Computed values

## SnZn2Zr2 in Cmmm
HSE03 results
remark: without LO-TO splitting
maximum zone-center phonon frequency (no LO-TO splitting): 252 1/cm

## Br2CdClRb in P21/m, (001) in-plane biaxial strain of +1.5%
r2SCAN results
volume: 33.1 Å³ per atom

## O6Ru2Sr in P-31m, (0001) in-plane biaxial strain of -4.5%
r2SCAN results
ΔE vs. the undeformed cell: 42.20 meV per atom
average in-plane stress (σ_xx + σ_yy)/2 (tensile > 0): -10.32 GPa

## BeLiP in P-6m2
r2SCAN results
formation energy: 0.21 eV per atom

## BiF6K2Rb in R3, +3% biaxial (11-20) strain at constant perpendicular cell length
LDA results
calculated E_g (direct): 4.833 eV

## Ag2CsO8P2Sc in P-3m1
PBEsol results
frequency of the lowest Γ-point optical mode (negative values denote imaginary frequencies): -189.6 1/cm
average high-frequency dielectric constant: 3.806
static refractive index n(0) averaged over directions: 1.951
birefringence Δn (n_e − n_o): -0.034

## PtCuAl2 in I4/mmm
PET-OMat-S (machine-learned potential) results
remark: doubtful: it relaxed to a cell whose proportions differ from the given one's by over 8%; without LO-TO splitting
maximum zone-center phonon frequency (no LO-TO splitting): 298 1/cm

## SnO in Pca21, at 6 GPa
r2SCAN+rVV10 results
frequency of the lowest Γ-point optical mode (negative values denote imaginary frequencies): 77.43 1/cm